DFT results

Si2N2O [Cmc21], (010) surface, 11.1 Å film; HSE06@PBE; EA: 2.99 eV